compound & symmetry & system & functional & ΔHf [eV/atom] & measured \\
\hline
trigonal Ba24Ir(BO3)8P7 & P3m1, #156 & - & r²SCAN & -2.44 & - \\
rhombohedral Pd4GaAl4 & R-3m, #166 & - & r²SCAN & -0.79 & - \\
orthorhombic La2GaO2Cl & Cmcm, #63 & - & r2SCAN+rVV10 & -2.93 & - \\
orthorhombic BiSn5Se6 & Amm2, #38 & - & rev-vdW-DF2 & -0.41 & - \\
YMoTlB3 & P-3m1 & - & r²SCAN & -0.31 & - \\
rhombohedral La2H2TeF2 & R-3m, #166 & - & HSE & -2.35 & - \\
tetragonal Be24C9N4 & I4/mmm, #139 & - & r²SCAN & -0.49 & - \\
tetragonal Zr3MoSi4O16 & P-4m2, #115 & spin-restricted & r²SCAN & -3.10 & - \\
Ti3ZnGa6Al2 & P4/mmm & - & r²SCAN & -0.38 & - \\
TiCuGaGe & Pmmm & - & r²SCAN & -0.32 & - \\
cubic Ca8Pt & Fm-3m, #225 & - & r²SCAN & -0.28 & - \\
monoclinic Al4(P2S6)3 & C2, #5 & - & r2SCAN+rVV10 & -0.63 & - \\
monoclinic Ca9Y2O12 & C2/m, #12 & - & HSE & -3.08 & - \\
trigonal Al4Si33C36 & P3m1, #156 & - & r²SCAN & -0.22 & - \\
cubic Y2Rh6Si & Fm-3m, #225 & - & r²SCAN & -0.79 & - \\
monoclinic Y2O3 & C2/m & - & r2SCAN0 & -3.89 & Y2O3 (C): formation enthalpy = -3.9494 eV/atom (298 K) \\